r²SCAN+rVV10 gives NpNiKSe3 in No. 11 a net magnetization of 0.00 μ_B/atom. r2SCAN meta-GGA gives potassium trifluoroargentate(II) in No. 62 a Bader partial charge averaged over K sites of 0.90 e, a Bader partial charge averaged over Ag sites of 1.23 e and a Bader partial charge averaged over F sites of -0.71 e. r²SCAN+rVV10 shifted to the HSE06 gap predicts that Sr3Ba3Sb4As2 in No. 189 has an energy at which direct absorption first reaches 10 per micrometre of 1.77 eV and an ideal solar cell efficiency for a 0.5 μm thick absorber with direct absorption only of 6.7 %. r2SCAN meta-GGA gives BaNiCuSi in P63mc a Ba-site Vzz of -22.1 ×10²¹ V/m², an asymmetry parameter of the electric field gradient at Ba of 0.00, a Ba quadrupolar coupling constant CQ (absolute value) of 126 MHz, a highest nuclear quadrupole resonance frequency of barium of 63.1 MHz, a Ni-site Vzz of 4.30 ×10²¹ V/m² and an asymmetry parameter of the electric field gradient at Ni of 0.00. r²SCAN+rVV10 predicts that SnCd2GeAs4 in No. 82 has a modulus of hydrostatic compression of 60.5 GPa. r2SCAN meta-GGA predicts that UCaLiN3 in No. 11 has an electron mass in a direction 16° away from the perpendicular to the b–c plane of 13 mₑ, an electron effective mass along b of 13 mₑ and an effective electron mass at 16° to the c direction of 27 mₑ. r2SCAN meta-GGA predicts that Fe2TiSi in Fm-3m has a ratio of bulk modulus to shear modulus of 1.47, a longitudinal sound velocity vL of 8.32 km s⁻¹, a speed of sound (transverse waves) of 4.97 km s⁻¹, an average speed of sound of 5.50 km s⁻¹, a T_Debye of 732 K and a minimal lattice thermal conductivity (k_min) of 2.0 W/m-K. r2SCAN meta-GGA predicts that Sn2PdIrLa in No. 129 has an interband contribution to ε2 at 3 eV of 8.3 and an interband contribution to ε2 at 5 eV of 7.4.